First-principles data

compound & symmetry & case & theory & remark & result \\
\hline
W(110)-supported Cu6 cluster & - & no chemical reaction with the support & RPBE & the same calculation in r2SCAN+rVV10 missed its lab check & energy of the heaped or upright form less the flat-lying form 0.87 eV \\
splitting of CHCC* into CH* + C2* on the mixed aluminum/nickel-terminated NiAl(110) surface & - & - & rev-vdW-DF2 & this method missed its lab check & activation barrier from the adsorbed reactant 1.33 eV \\
gaseous Ge(SiH3)3⁺ & - & singlet, cation of: tris(silyl)germanium & ωB97X-D3(BJ) & - & zero-point energy 2.049 eV \\
an isolated pair of neutral Ti and Ni atoms & - & lowest electronic state found, the interaction energy over the bare nuclei's repulsion & scalar-relativistic r2SCAN & not checked against measurements & screening function (0.2 Å apart) 0.255; screening function (0.25 Å apart) 0.194; screening function (0.3 Å apart) 0.149; screening function (0.35 Å apart) 0.118; screening function (0.4 Å apart) 0.0952; screening function (0.45 Å apart) 0.0779 \\
fourth intermediate in the aqueous cleavage of the Si-N bond of Si(NH2)3-N(SiH3)2 (a cluster model of silicon nitride) by HF with acetic acid & - & 3 further explicit waters, etchant at 1 mol/L, its parts already together, associative path; at this point: adduct & B3LYP-D4/C-PCM & - & Si-N distance (bond to the leaving group) 1.839 Å \\
Ru(0001) with 4.0×10¹⁴ F/cm² on its terrace & - & etch step *RuF3 + *F → RuF4(g) (the Ru is an adatom, and takes F from the terrace), cell area 1.01 nm² & rev-vdW-DF2//r2SCAN+rVV10 & not checked against measurements; a structure isn't fully relaxed & reaction energy (to the adsorbed products, before desorption) 0.54 eV; reaction energy (to the adsorbed product in its lowest form found) 0.45 eV \\
unsupported 5-cation-layer HfO$_{2}$ (111) slab cleaved from the cubic Fm-3m phase & - & at -3% biaxial strain, bare, held to its symmetry & r2SCAN on r2SCAN+rVV10 geometries & not checked against measurements & energy of the equally strained crystal that it was cut from relative to the bulk monoclinic (P21/c) phase without strain 306.0 meV per cation \\
LuNiSn intermetallic & Pnma, no. 62 & r2SCAN-relaxed structure, b < a < c & r2SCAN with spin–orbit coupling & - & mean Fermi velocity 5.17 ×10⁵ m/s \\